Calculated properties

PBE+D3(BJ) predicts that Cd2ZnCl6 (P-3m1) (+3% uniaxial strain along [11-20]) has a ΔE vs. the undeformed cell of 2.139 meV atom⁻¹ and a σ_uniaxial (tensile > 0) of 0.979 GPa.
MACE-MPA-0 (machine-learned potential) gives Cu2InGaO4 (P-3m1) (-2.4% biaxial strain in the (0001) plane) a ΔE vs. the undeformed cell of 10.01 meV atom⁻¹ and an avg. in-plane stress (+ = tension) of -5.198 GPa.
PBEsol predicts that Ga3AlN4 (P3m1) (+2.4% biaxial strain in the (10-10) plane, other dimensions held) has a ΔE vs. the undeformed cell of 17.39 meV atom⁻¹ and an avg. in-plane stress (+ = tension) of 10.07 GPa.
rigid-ion Morse (force field) predicts that Fe2O3 (R-3c) (+1.5% biaxial strain in (10-10), no Poisson relaxation) has a ΔE vs. the undeformed cell of 6.784 meV atom⁻¹ and an avg. in-plane stress (+ = tension) of 7.369 GPa.
PBE gives cubic SrTiO3 (uniaxial [111] strain of -1.6%) a ΔE vs. the undeformed cell of 2.808 meV atom⁻¹ and a σ_uniaxial (tensile > 0) of -4.492 GPa.
optB88-vdW predicts that Ca4PBiO (I4mm) (under biaxial strain of +0.5% in the (100) plane) has a ΔE vs. the undeformed cell of 0.420 meV atom⁻¹ and an avg. in-plane stress (+ = tension) of 0.548 GPa.
Tersoff (force field) predicts that 15R-SiC (+1.5% biaxial strain in (0001), no Poisson relaxation) has a ΔE vs. the undeformed cell of 8.519 meV atom⁻¹ and an avg. in-plane stress (+ = tension) of 8.523 GPa.
SevenNet-l3i5 (machine-learned potential) predicts that TiSn3S8 (R-3m) (+1.5% biaxial strain in the (0001) plane) has a ΔE vs. the undeformed cell of 2.516 meV atom⁻¹ and an avg. in-plane stress (+ = tension) of 1.103 GPa.
SevenNet-l3i5 (machine-learned potential) predicts that an ultrathin sheet of ordered W0.5Mo0.5Te2 (in-plane εxx = εyy = -2%) has a ΔE vs. the undeformed cell of 9.409 meV atom⁻¹ and an average in-plane stress (tensile positive) of -2.112 N/m.
PET-MAD-S 1.6+D3(BJ) (machine-learned potential) predicts that ordered In0.75Ga0.25P0.25As0.75 (Pm) (under biaxial strain of -1.2% in the (100) plane) has a ΔE vs. the undeformed cell of 1.898 meV atom⁻¹ and an avg. in-plane stress (+ = tension) of -0.994 GPa.
PBEsol gives AgAu2N (P4/mmm) (under biaxial strain of -1% in the (001) plane) a ΔE vs. the undeformed cell of 3.662 meV atom⁻¹ and an avg. in-plane stress (+ = tension) of -3.037 GPa.
SevenNet-0 (machine-learned potential) gives NaVO2 (C2/m) (under biaxial strain of -0.5% in the (001) plane) a ΔE vs. the undeformed cell of 0.398 meV atom⁻¹ and an avg. in-plane stress (+ = tension) of -1.162 GPa.